Computed values

| compound | symmetry | system | theory | root-mean-square displacement of Y along one axis at 298 K by r2SCAN [Å] |
|---|---|---|---|---|
| tetragonal YB4 | P4/mbm | element: Y | r²SCAN, harmonic | 0.062 |